Calculated properties

Task: estimate the transition-state theory on r2SCAN+rVV10 (no better than guessing on published processes) result for the initial uptake of HfCl4 after the inhibitor pivalic acid (100 Pa; a full layer wherever it stays) on uncovered Cu(111) vs. NH$_{2}$/NH-terminated amorphous Si$_{3}$N$_{4}$ (4.3 and 4.3 per nm² respectively) (precursor gas at 10 Pa) (remark: this method missed its lab check on sticking probabilities; first steps on ideal surfaces, not a film's selectivity; one patch of a glass that a learned potential made; the limits are for a further step that takes 1 s or no time; the slab has a lower form; this approach missed its lab check on selectivity; uptake on Cu(111) is rough; uptake on Si3N4 may be too low).
Answer: lower limit of log10 r$_{uptake}$(Cu(111)) − log10 r$_{uptake}$(Si$_{3}$N$_{4}$) at 150 °C 30.6, lower limit of log10 r$_{uptake}$(Cu(111)) − log10 r$_{uptake}$(Si$_{3}$N$_{4}$) at 250 °C 24.9, lower limit of log10 r$_{uptake}$(Cu(111)) − log10 r$_{uptake}$(Si$_{3}$N$_{4}$) at 350 °C 21.2, upper bound on log10 of the uptake-rate ratio, Cu(111) to Si$_{3}$N$_{4}$, at 150 °C 36.2, upper bound on log10 of the uptake-rate ratio, Cu(111) to Si$_{3}$N$_{4}$, at 250 °C 29.8 and upper bound on log10 of the uptake-rate ratio, Cu(111) to Si$_{3}$N$_{4}$, at 350 °C 25.5